First-principles data

compound & space group & case & theory & energy of formation [eV] \\
\hline
orthorhombic Pt5 Zn3 & Cmmm & point defect V_Zn^{×} (next to 10 Pt and 2 Zn), supercell of 32 atoms, under platinum-rich conditions & DFT-r2SCAN & 0.95 \\